r²SCAN predicts that the 99Ru Mössbauer spectrum of CoMnRuO6 (space group P42nm) has a chemical isomer shift of Ru relative to ruthenium metal of 0.02 mm/s, a quadrupolar coupling constant at the Ru nucleus of 1.36 mm/s, an electric field gradient (EFG) V$_{zz}$ at ruthenium nuclei of 17.6 ×10²¹ V/m² and an EFG asymmetry (Ru) of 0.93.

r²SCAN gives Pt$_9$Ca$_2$Ba (space group R$\bar{3}$m) an imaginary part of the dielectric constant due to interband transitions at 0.5 eV of 59, an imaginary part of the dielectric constant due to interband transitions at 0.75 eV of 54, an imaginary part of the dielectric constant due to interband transitions at 1 eV of 45, an imaginary part of the dielectric constant due to interband transitions at 1.25 eV of 42, an imaginary part of the dielectric constant due to interband transitions at 1.5 eV of 33 and an imaginary part of the dielectric constant due to interband transitions at 2 eV of 26.